At the LAK on r2SCAN geometries level, a Ga atom (bonded to 5 O at 1.85 to 2.04 Å) in amorphous InGaZnO4 (cooled at 3 K/ps) (defect-free, quenched sample 5) (remark: such values missed their lab check; a learned potential made the glass) shows a quadrupole coupling C_Q of ⁷¹Ga of 10.9 MHz.